First-principles data

crystal & system & method & remark & result \\
\hline
reaction AsO$_{2}$(g) + e⁻ → AsO⁻(g) + O(g) & - & PBE0-D3(BJ)//ωB97X-D3(BJ) & not checked against measurements & thermodynamic threshold (T = 0 K) 2.20 eV \\
second transition state in the aqueous cleavage of the Si-Cl bond of SiCl2(OH)-Cl by HF2⁻ & 3 further explicit waters, etchant at 1 mol/L, associative path; at this point: Si-Cl breaks & ωB97M-V/SMD//B3LYP-D4 & - & Wiberg bond index of the Si–Cl bond to the leaving group 0.32; IAO-derived charge of the silicon center 1.55 e; IAO atomic charge on the departing Cl atom -0.66 e \\
amorphous InGaZnO4 (cooled at 3 K/ps) & O atom (bonded to 2 In and 1 Ga; 2.66 Å from the defect) at an O vacancy holding one H (charge -1; as H on metal; the missing O was bonded to 1 In and 2 Ga; nearest metals Ga at 1.6 Å, In at 1.6 Å, Ga at 2.2 Å, In at 3.1 Å and Ga at 3.6 Å) & DFT (r2SCAN) & not checked against measurements; a learned potential made the glass; metals trap two of the electrons, and in HSE06 such forms are almost never as stable as charge +1; without the cell's charged background, about 0.2 eV higher per unit of positive charge; with the core hole its sign may differ & initial-state O 1s core-level binding energy shift relative to the O average in the defect-free film -0.78 eV; O 1s BE shift (initial state only, same atom, defective minus pristine) -0.34 eV \\
α-cristobalite SiO2(101) with 4.9 single silanols per nm² & O atom (in C6H20HfN3O3Zr; bonded to Hf and Zr) of the adsorbed product of the step Hf-O-H* + Zr(NMe2)4 → Hf-O-Zr(NMe2)3* + HNMe2 (earlier: HfCl4 binds at O-H and loses Cl as HCl, then H2O replaces the grafted group's Cl with OH, releasing HCl (three times)), coverage 0.61 per nm² & PBEsol ΔSCF on r²SCAN+rVV10 geometries & not checked against measurements; the product may have lower forms & XPS chemical shift of O 1s vs. O bonded to 2 H in H$_{2}$O(g) -4.29 eV \\
clean Ru(0001) surface & tetrakis(dimethylamido)hafnium adsorbed on a full inhibitor layer of acetic acid (bound by AcOH → C2H3O2* + ½ H2; 7.6 per nm²), A = 1.57 nm², P = 10 Pa & transition-state theory on r²SCAN+rVV10 & not checked against measurements; with estimated vibrations & log10(θ) at adsorption-desorption equilibrium for the intact molecule, 250 °C, reactions ignored -10.5 \\
dissociation of HfI$_{2}$* into HfI* and I* on the Si-terminated HfSi(210) surface (lattice parameters b < c < a) & - & harmonic transition-state theory on rev-vdW-DF2 & this method missed its lab check on barriers & decadic logarithm of the forward rate coefficient in s⁻¹ at 200 °C 2.4; decadic logarithm of the forward rate coefficient in s⁻¹ at 300 °C 4.3; decadic logarithm of the forward rate coefficient in s⁻¹ at 400 °C 5.5; log10 of the backward rate constant in site⁻¹ s⁻¹ at 300 °C and unit coverages 13.0 \\
gas-phase dissociative electron attachment e⁻ + C5F10O → i-C3F7⁻ + CF3CO & parent molecule: perfluoro(3-methyl-2-butanone) & B2GP-PLYP-D3(BJ)//ωB97X-D3(BJ) & not checked against measurements & thermodynamic threshold (T = 0 K) 0.69 eV \\
the gas-phase dissociative electron attachment e⁻ + GeCl3(OCH2CF3) → GeCl3 + OCH2CF3⁻ & - & PBE0-D3(BJ)//ωB97X-D3(BJ) & not checked against measurements & thermodynamic threshold (T = 0 K) 1.08 eV \\
SiBCN (amorphous, 8 at% H, model formula Si$_{28}$B$_{24}$N$_{54}$C$_{8}$H$_{10}$) & reaction Si-N + HF → Si-F + H-N of one molecule with one Si-N bond, one representative bond of length 1.74 Å between the attacked Si (bound to 4 N) and the departing N (bound to 1 B and 2 Si, at 116° and 121° to the bond) & r²SCAN on r²SCAN+rVV10 geometries & barely checked against measurements; the glass is a bond-switching model; other bonds change too; this glass's gap and easiest reactions may be those of defects; probably about 0.2 eV too low, to judge by coupled cluster on molecules; the attacked bond doesn't fully break & transition state energy E$_{TS}$ (referenced to the free gas and pristine glass) 0.97 eV; reaction barrier measured from the molecule's most stable state beside the bond 0.69 eV \\
reaction SiN(CH3)2* + H* → HN(CH3)2* + Si* on Si-terminated MnP-type RhSi(011) (axes b < a < c) & - & rev-vdW-DF2 & not checked against measurements & Δ$_{r}$E for separately adsorbed species -0.29 eV \\
splitting of surface-bound NO into adsorbed nitrogen and oxygen atoms on Al/Ir-terminated IrAl(110) & - & optB88-vdW//rev-vdW-DF2 & the same calculation in rev-vdW-DF2 missed its lab check & activation barrier relative to the adsorbed reactant 0.31 eV \\
aluminum impurity at the CSL Σ3 (112)[1$\bar{1}$0] symmetric tilt boundary in face-centred cubic rhodium & on a Rh site at a distance of 0.5 Å from the grain boundary plane, 1 solute atom per 0.71 nm² of boundary & DFT (r2SCAN) & this method missed its lab check & ΔE$_{seg}$ (bulk Rh substitutional reference, negative = exothermic segregation) 0.03 eV \\
Al(C$_{2}$H$_{5}$)$_{2}$F(ads) → Al(C$_{2}$H$_{5}$)F(ads) + C$_{2}$H$_{5}$(ads) on mixed-terminated (Al/Co) CoAl(110) & - & optB88-vdW//rev-vdW-DF2 & the same calculation in rev-vdW-DF2 missed its lab check & activation barrier relative to the adsorbed reactant 0.02 eV; saddle-point energy with respect to the gaseous reactant -1.78 eV \\
RuCl(CO) on Al-terminated RuAl(100) with 5.6 C atoms per nm² preadsorbed & slab area 1.07 × 10⁻¹⁴ cm² per cell & rev-vdW-DF2 & the surface itself rearranges; the layer rearranges into a higher form than its reference, and a lower one may exist & q$_{Bader}$(ads) -2.52 e; Δφ on adsorption 0.51 eV; maximum harmonic vibrational wavenumber of the adsorbate 1488 cm⁻¹ \\
aminated monoclinic HfO$_{2}$(001), with 3.8 bridging NH$_{2}$ and 3.8 bridging OH per nm² & etch step *Hf + *NH2 + HI(g) → *Hf-I + NH3(g) (HI turning NH2 into NH3), periodic surface cell, 1.06 nm² in area & HSE06-D3(BJ)//r²SCAN+rVV10 & not checked against measurements; a better way to the gas may need less; the surface is metastable, as it has a lower form & product desorption energy 1.18 eV \\
o-Hf$_{0.5}$Zr$_{0.5}$O$_{2}$ layer with TiN(111) contacts on both sides and a surplus of 5.6 O atoms per nm² & O atom (bonded to 1 Al at 2.14 Å, 2 Ti at 2.19 to 2.42 Å and 2 Hf at 2.20 to 2.32 Å; bonded to the added Al; 1.4 Å outside the electrode's outer plane that the polarization points towards) at Al on Ti's site (in the electrode's outer plane that the polarization points towards) in a stack & LAK ΔSCF on r²SCAN geometries & atoms' shifts narrowly missed their lab check; one small model of the interface; the oxide has a head-to-head domain wall; the oxide's binding energies are probably too high & O 1s binding energy relative to the Fermi level, calibrated to one measured line 531.93 eV \\
the aqueous cleavage of the Ge-O bond of Ge(OH)2F-OSiH3 (a cluster model of SiGe's oxide) by H2O2 (keeping its O-O bond) & 3 further explicit waters, etchant at 1 mol/L, associative path & ωB97M-V/C-PCM//B3LYP-D4 & this method missed its lab check & Gibbs free energy of the reactant complex relative to the separated reactants at 25 °C 27.7 kJ mol⁻¹; Gibbs free energy of the first transition state (Ge-O bond formation and H transfer) relative to the separated reactants at 25 °C 37.0 kJ mol⁻¹; ΔG(INT1, adduct) at 25 °C relative to separated reactants 24.9 kJ mol⁻¹; ΔG of TS2 vs. separated reactants (H transfer, 25 °C) 40.6 kJ mol⁻¹; Gibbs energy ΔG of the 2nd intermediate (addition complex) relative to the infinitely separated reactants at 25 °C 33.7 kJ mol⁻¹; free energy of the third transition state (Ge-O bond breaking) with respect to the isolated reactants at 25 °C 45.2 kJ mol⁻¹ \\
gaseous Se(OEt) & name: ethoxoselenium & ωB97M-V without VV10//ωB97X-D3(BJ) & not checked against measurements & mean static electronic polarisability 8.76 Å³ \\
monoclinic Ga$_{2}$O$_{3}$ & point defect O$_{i}$, charge 0, on the O site with 3 Ga at 1.84 to 1.94 Å, atom: O with 1 O at 1.45 Å and 1 Ga at 1.91 Å, part of the defect & DFT (r2SCAN) & - & ground-state Bader charge of O -0.68 e \\
gaseous RuMeCl2⁻ & triplet, anion of: dichloro(methyl)ruthenium & PBE0-D3(BJ)//ωB97X-D3(BJ) & the singlet is spin-contaminated, so the true gap is probably about twice this & electronic energy of the singlet state with respect to the triplet state 0.37 eV \\
the gas-phase ion-pair formation e⁻ + Rh(PF3)3 → Rh(PF3)2⁺ + PF3⁻ + e⁻ & - & r²SCAN-D4//ωB97X-D3(BJ) & not checked against measurements & thermodynamic threshold (T = 0 K) 9.18 eV \\
SiCl$_{4}$ adsorbed on AlN(10$\bar{1}$0) whose surface Al and N atoms each bind a single F and a single H, respectively & associative (non-dissociative) adsorption at 1.08 nm⁻² & RPBE-D3//r²SCAN+rVV10 & not checked against measurements & energy of adsorption, negative when adsorption is favorable -0.41 eV \\
gas-phase protolysis MoOF4 + HN(CH3)2 → MoO(N(CH3)2)F3 + HF & - & ωB97X-D3(BJ) & - & length of the reacting Mo–F bond in the first reactant 1.84 Å; Mo–F Mayer bond order in the first reactant (reacting bond) 0.90; atomic charge of Mo in the first reactant from Hirshfeld population analysis 1.13 e; H–N interatomic distance for the bond undergoing reaction in the second reactant 1.01 Å; Mayer bond order of the second reactant's reacting hydrogen–nitrogen bond 0.98 \\
gas-phase reaction B(OiPr)3 + H2O → B(OH)(OiPr)2 + iPrOH & - & CCSD(T)//PBE0-D3(BJ) & not checked against measurements; the barrier from the reactants' complex may be much higher & enthalpy of activation at 298 K (one step, relative to separated reactants) 94.6 kJ mol⁻¹ \\